First-principles data

VASP (LDA) gives Si knocked out of InP at +1% strain a displacement threshold T_d of 8.91 eV, an E_a (return) of 0.887 eV and a relaxation volume Ω_rel of the pair of 6.65 Å^3. VASP (LDA) predicts that a recoiling thallium atom in −1.6%-strained AlAs has a displacement threshold T_d of 12.6 eV, an e-beam energy at the onset of atomic displacement of 698 keV, a Frenkel pair formation energy of 5.81 eV and a relaxation volume Ω_rel of the pair of -6.50 Å^3. VASP (LDA) predicts that knock-on displacement of mercury in InAs has a displacement threshold T_d of 6.45 eV, an e-beam energy at the onset of atomic displacement of 419 keV, an E_a (return) of 0.272 eV and a relaxation volume Ω_rel of the pair of -14.5 Å^3. VASP (LDA) predicts that knock-on displacement of mercury in GaAs has a displacement threshold T_d of 8.80 eV, an e-beam energy at the onset of atomic displacement of 530 keV, a Frenkel pair formation energy of 3.86 eV and an E_a (return) of 0.125 eV. VASP (LDA) gives Sn knocked out of GaSb at −2.5% strain a displacement threshold T_d of 9.38 eV, an E_a (return) of 0.928 eV and a relaxation volume Ω_rel of the pair of -17.8 Å^3.